TaNbW2 (Pmmm), neutral Ta vacancy, 32-atom cell, from the pure elements
functional: SevenNet-l3i5 (machine-learned potential)
energy of formation: 2.62 eV

Ba3As2P (P-62m), O_i^{×} defect, 36-atom simulation cell, with respect to the elemental phases
functional: HSE06 hybrid DFT
remark: doubtful: it includes the strain energy of another functional's geometry
energy of formation: -3.27 eV

In3Ga2As2Sb3 (Imm2), V_As^{×} defect (next to 4 Ga), 30-atom simulation cell, with respect to the elemental phases
functional: r2SCAN meta-GGA
energy of formation: 2.77 eV

MnAu2Ga (Pmmm), neutral Ga-on-Mn antisite, 32-atom cell, from the pure elements
functional: r2SCAN meta-GGA
energy of formation: 0.79 eV

SiP, neutral P-on-Si antisite in a sheet, 64-atom cell, P-rich
functional: r2SCAN+D3(BJ)
energy of formation: 1.29 eV

ScNi4Ga (F-43m), V_Ni^{×} defect, 24-atom simulation cell, with respect to the elemental phases
functional: PET-OMat-S (machine-learned potential)
energy of formation: 1.36 eV

La2Pd2Cu (Immm), V_Cu^{×} defect, 40-atom simulation cell, with respect to the elemental phases
functional: DFT (PBEsol)
energy of formation: 1.03 eV

La2Pt4Ga3Al (P-4m2), neutral Pt-on-La antisite, 30-atom cell, from the pure elements
functional: DFT (PBEsol)
energy of formation: 3.26 eV

NbRu2Cu (P4/mmm), V_Ru^{×} defect, 32-atom simulation cell, with respect to the elemental phases
functional: r2SCAN+SOC
energy of formation: 1.52 eV

Ga3Al3As5Sb (Pm), V_As^{×} defect (site 5 of 5), 24-atom simulation cell, with respect to the elemental phases
functional: HSE06 hybrid DFT
remark: doubtful: it includes the strain energy of another functional's geometry
energy of formation: 4.12 eV

Hf3Sn2S5Se5 (P3m1), neutral S-on-Sn antisite (site 2 of 2), 45-atom cell, from the pure elements
functional: HSE06 hybrid DFT
remark: doubtful: it includes the strain energy of another functional's geometry
energy of formation: 2.98 eV

ordered Sn0.2Ge0.8 (C2/m), V_Ge^{×} defect (site 4 of 4), supercell size: 30 atoms, chemical potential limit: Sn-rich
functional: r2SCAN meta-GGA
energy of formation: 2.73 eV

Ge2BiGaTe5 (R3m), V_Bi^{×} defect, 36-atom simulation cell, with respect to the elemental phases
functional: r2SCAN+rVV10
remark: doubtful
energy of formation: 1.42 eV

LaAg3Sb2 (P-3m1), Sb_Ag^{×} defect (6-fold site), 36-atom simulation cell, with respect to the elemental phases
functional: r2SCAN meta-GGA
energy of formation: 1.93 eV

ScCu2O4 (I4_1/a), V_Sc^{×} defect, 28-atom simulation cell, with respect to the elemental phases
functional: r2SCAN meta-GGA
energy of formation: 11.14 eV

YSc2Zn (P4mm), V_Sc^{×} defect (4-fold site), 32-atom simulation cell, with respect to the elemental phases
functional: r2SCAN+SOC
remark: doubtful: it includes the strain energy of another functional's geometry
energy of formation: 1.97 eV

CdHg5Se2Te4 (Cm), neutral Te vacancy (site 1 of 4), 36-atom cell, from the pure elements
functional: rev-vdW-DF2
remark: doubtful: it includes the strain energy of another functional's geometry
energy of formation: 0.78 eV

AgSn4Sb5 (I4/mmm), V_Sb^{×} defect (next to 4 Ag and 2 Sn), 50-atom simulation cell, with respect to the elemental phases
functional: DFT (PBEsol)
energy of formation: 0.34 eV

ZnMoN2 (P63mc), neutral Zn-on-Mo antisite, 32-atom cell, from the pure elements
functional: r2SCAN meta-GGA
energy of formation: 5.59 eV

LaIr3Ni2 (P6/mmm), Ir_Ni^{×} defect, 36-atom simulation cell, with respect to the elemental phases
functional: BEEF-vdW
remark: doubtful: it includes the strain energy of another functional's geometry
energy of formation: 0.64 eV

Sn2WMoS8 (P3m1), neutral S-on-Sn antisite (site 1 of 2), 36-atom cell, from the pure elements
functional: HSE06+D3(BJ)
remark: doubtful: it includes the strain energy of another functional's geometry
energy of formation: 1.81 eV

Ba2ScIrO6 (Fm-3m), Ba_i^{×} defect, 30-atom simulation cell, with respect to the elemental phases
functional: DFT (PBEsol)
remark: doubtful
energy of formation: 7.09 eV

Sn3GeSi10 (Cm), neutral Ge-on-Si antisite (site 2 of 10), 42-atom cell, from the pure elements
functional: PET-MAD-S 1.6 (machine-learned potential)
energy of formation: -0.08 eV

BaGe3Se4 (Pm), V_Se^{×} defect (site 2 of 4), 32-atom simulation cell, with respect to the elemental phases
functional: optB88-vdW
remark: doubtful: it includes the strain energy of another functional's geometry
energy of formation: 2.63 eV

MgPd5Te (P4/mmm), V_Mg^{×} defect, 28-atom simulation cell, with respect to the elemental phases
functional: r2SCAN meta-GGA
energy of formation: 3.38 eV

Ta4IrC2 (P2_1/m), V_Ta^{×} defect (15-fold site), 28-atom simulation cell, with respect to the elemental phases
functional: HSE06 hybrid DFT
remark: doubtful: it includes the strain energy of another functional's geometry
energy of formation: 4.21 eV

ZrPd5Ag2 (I4/mmm), Pd_Ag^{×} defect, 32-atom simulation cell, with respect to the elemental phases
functional: r2SCAN meta-GGA
energy of formation: -0.14 eV

HfTi3C2Si2 (Pm), V_Si^{×} defect (10-fold site), 32-atom simulation cell, with respect to the elemental phases
functional: rev-vdW-DF2
remark: doubtful: it includes the strain energy of another functional's geometry
energy of formation: 1.10 eV

TaMo3S7Te (P3m1), Ta_i^{×} defect, 36-atom simulation cell, with respect to the elemental phases
functional: rev-vdW-DF2
remark: doubtful: it includes the strain energy of another functional's geometry
energy of formation: 1.68 eV

HfTi3VN5 (Cm), neutral antisite vanadium on the Ti sublattice (site 3 of 3), 30-atom simulation cell, with respect to the elemental phases
functional: HSE06 hybrid DFT
remark: doubtful: it includes the strain energy of another functional's geometry
energy of formation: 1.45 eV

Sb2SeTe2 (P2_1/m), V_Sb^{×} defect (next to 1 Se and 5 Te), 40-atom simulation cell, with respect to the elemental phases
functional: rVV10
remark: doubtful
energy of formation: 1.34 eV

CuGa2Te4 (I-42m), H_i^{×} defect, 35-atom simulation cell, with respect to the elemental phases
functional: DFT (PBEsol)
energy of formation: 0.25 eV